Computed values

compound, space group, case, method, remark, substitutional energy [eV]
chalcopyrite copper aluminum telluride, -, "Cr-for-Al substitution (Cr_{Al}), site fraction 1/8", hybrid DFT (HSE06), doubtful: it includes the strain energy of another functional's geometry, 1.45
Nb3Te4, P63/m, "Se-for-Te substitution (Se_{Te}) (6-fold site), site fraction 1/16", optB88-vdW, doubtful: it includes the strain energy of another functional's geometry, -0.64
CaBiO2I, I4mm, "In substituting for Ca, 1 in 5", DFT (r2SCAN), -, 4.49
LaPdAuIn, R3m, "Cd-for-Au substitution (Cd_{Au}), site fraction 1/8", hybrid DFT (HSE06), -, 0.60
Nb2BGe, P63/mmc, "Zn substituting for Ge, 1 in 8", AM05, doubtful: it includes the strain energy of another functional's geometry, 0.89
Ca5Pd2, P-1, "Ta-for-Ca substitution (Ta_{Ca}) (4-fold site), site fraction 1/20", MS-PBEl, doubtful: it includes the strain energy of another functional's geometry, 2.18
AgAlTe2, I-42d, "Bi substituting for Al, 1 in 8", r²SCAN-L, doubtful: it includes the strain energy of another functional's geometry, 1.63
fcc gold, -, "substitutional W dopant (W_{Au}), site fraction 1/27", DFT (r2SCAN), -, 2.79
Hf3Ti3C2N4, P4mm, "O-for-N substitution (O_{N}) (site 3 of 4), site fraction 1/16", vdW-DF2, doubtful: it includes the strain energy of another functional's geometry, -2.19
ScTlGeBr6, P312, "Pb-for-Tl substitution (Pb_{Tl}), site fraction 1/6", DFT (PBEsol), -, 1.58
Y3Ru3Ga8, C2/m, "Pt-for-Ru substitution (Pt_{Ru}) (4-fold site), site fraction 1/6", PET-OMat-S (machine-learned potential), -, -1.19
Zr3Pt2AuAl3, P31m, "Ni-for-Pt substitution (Ni_{Pt}), site fraction 1/6", DFT (PBEsol), -, 1.27
YAgAl, P31m, "Pb-for-Ag substitution (Pb_{Ag}) (next to 6 Al and 3 Y), site fraction 1/9", DFT (PBEsol), -, 0.82
NiWO4, P2/c, "P substituting for O (next to 1 Ni and 2 W), 1 in 16", optPBE-vdW, not the ground state; doubtful: it includes the strain energy of another functional's geometry, 4.48
Nb2IrSi2, C2/m, "Bi-for-Si substitution (Bi_{Si}) (next to 1 Ir, 7 Nb and 1 Si), site fraction 1/12", DFT (PBEsol), -, 3.06
In2GaPAs2, Pm, "S substituting for As (site 4 of 4), 1 in 8", hybrid DFT (HSE06), doubtful, 0.22
Nb2WMo4, R3m, "Ta substituting for Nb (site 1 of 2), 1 in 8", AM05, doubtful: it includes the strain energy of another functional's geometry, -0.13
BaPtGa3, C2/c, "Li-for-Ga substitution (Li_{Ga}) (5-fold site), site fraction 1/18", DFT (r2SCAN), -, 0.84
Hf5S2Se6Te2, P3m1, "P-for-Te substitution (P_{Te}) (site 1 of 2), site fraction 1/6", DFT-LDA, doubtful: it includes the strain energy of another functional's geometry, 0.91
Mg6RhIn2, P31m, "Ga-for-In substitution (Ga_{In}), site fraction 1/12", hybrid DFT (HSE06), -, 0.01
zinc-blende ZnTe, -, "Be-for-Zn substitution (Be_{Zn}), site fraction 1/16", r²SCAN+D3(BJ), -, 0.27
Sn2As2Te5, P-3m1, "S-for-Te substitution (S_{Te}) (next to 3 As), site fraction 1/20", DFT-LDA, doubtful: it includes the strain energy of another functional's geometry, 0.08
Ni2AgIn, P-6m2, "Hg-for-Ag substitution (Hg_{Ag}) (site 2 of 3), site fraction 1/9", r²SCAN+SOC, doubtful: it includes the strain energy of another functional's geometry, -0.58
LaYIr2P2O2, P4mm, "Se-for-P substitution (Se_{P}) (site 1 of 2), site fraction 1/8", vdW-DF-cx, doubtful: it includes the strain energy of another functional's geometry, 1.14
Mg6LaIn2, P4/mmm, "Ga-for-In substitution (Ga_{In}), site fraction 1/8", hybrid DFT (HSE06), doubtful: it includes the strain energy of another functional's geometry, -0.18
TaSe2, P-6m2, "Sr substituting for Ta (site 3 of 3), 1 in 16", r²SCAN+D3(BJ)-ATM+SOC, doubtful: it includes the strain energy of another functional's geometry, 1.69
In4Al3PAs6, R3m, "Hg-for-In substitution (Hg_{In}) (site 1 of 4), site fraction 1/12", r²SCAN+rVV10, -, 1.55
Nb2Tl5S4Br9, C2/m, "Pb-for-Tl substitution (Pb_{Tl}) (6-fold site), site fraction 1/10", DFT (r2SCAN), -, 1.17
Zr3TiWSi3, P-6c2, "Hf-for-Ti substitution (Hf_{Ti}), site fraction 1/4", PET-MAD-S 1.6 (machine-learned potential), -, 0.26
Ba3Hf2ZrO9, P-3m1, "Ta substituting for Hf, 1 in 6", PET-OMat-S (machine-learned potential), -, 1.70
ZrNi2Si3, C2/m, "Zn-for-Si substitution (Zn_{Si}) (5-fold site), site fraction 1/24", DFT (PBEsol), doubtful, 2.23
Cu6Zn, R-3, "Li-for-Zn substitution (Li_{Zn}), site fraction 1/4", hybrid DFT (HSE06), -, 0.17